With r2SCAN+rVV10, we obtain for TlBaGaTe5 in I4/mcm a bulk modulus K of 31 GPa. With r2SCAN, we obtain for Al<sub>4</sub>Ir in No. 12 a bulk modulus K of 129 GPa. With r2SCAN, we obtain for Sc2VMoC4 in P-6m2 a bulk modulus K of 230 GPa. Calculations on SrHfV2WO11 in Cc with r2SCAN yield a bulk modulus K of 57 GPa. With r2SCAN+D4, we obtain for TaTe<sub>6</sub>Zr in No. 6 a bulk modulus K of 39 GPa. With PBEsol, we obtain for Co<sub>3</sub>Ga<sub>4</sub>Ru in No. 139 a bulk modulus K of 207 GPa. With r2SCAN+U, we obtain for O<sub>4</sub>VW in No. 30 a bulk modulus K of 221 GPa. Calculations on CaO<sub>4</sub>Sn<sub>2</sub> in No. 74 with r2SCAN+rVV10 yield a bulk modulus K of 82 GPa.